Compound & Functional & Energy change in the hop [eV] & Migration barrier [eV] \\
\hline
O hop across the O-Si⁴⁺-O unit at site 1 (Si-O-Si bridges of 119° and 138°) in model A of amorphous SiO$_{2}$ & PET-MAD (a learned potential) & 0.140 & 1.99 \\